{"formula": "In3P2As", "sg": "P3m1, no. 156", "xc": "HSE06", "theoretical widest gap near the Fermi level [eV]": 1.024, "theoretical gap between filled and empty levels [eV]": 1.024}
{"formula": "cubic strontium titanate", "xc": "RPBE", "theoretical widest gap near the Fermi level [eV]": 1.931, "theoretical gap between filled and empty levels [eV]": 1.931, "experiment": "band gap = 3.2 eV (bulk)"}
{"formula": "ZnCdSeTe", "sg": "P3m1, no. 156", "xc": "PBE0", "theoretical widest gap near the Fermi level [eV]": 2.547, "theoretical gap between filled and empty levels [eV]": 2.547}
{"formula": "GaTe", "case": "neutral Ga-on-Te antisite in a sheet, 36-atom cell", "xc": "HSEsol", "remark": "doubtful: the k-mesh, or the interpolation on it, may be too coarse", "theoretical widest gap near the Fermi level [eV]": 0.960}
{"formula": "silica", "sg": "Ima2, no. 46", "case": "N incorporated on the O sublattice (N_O) (site 3 of 3), 4.17% N", "xc": "PBEsol", "theoretical widest gap near the Fermi level [eV]": 4.053, "theoretical gap between filled and empty levels [eV]": 0.772, "experiment": "undoped SiO2 (quartz, P3121): band gap = 9.0 eV (approximate)"}
{"formula": "CuPt-ordered AlGaAs2", "xc": "LDA", "theoretical widest gap near the Fermi level [eV]": 0.828, "theoretical gap between filled and empty levels [eV]": 0.828}
{"formula": "Sn3ZrS8", "sg": "R-3m, no. 166", "case": "Se incorporated on the S sublattice (Se_S) (next to 3 Sn), 1 in 16", "xc": "PBEsol", "theoretical widest gap near the Fermi level [eV]": 0.503, "theoretical gap between filled and empty levels [eV]": 0.503}
{"formula": "SnMg2Se3", "sg": "Immm, no. 71", "xc": "HSE06", "theoretical widest gap near the Fermi level [eV]": 1.257, "theoretical gap between filled and empty levels [eV]": 1.257}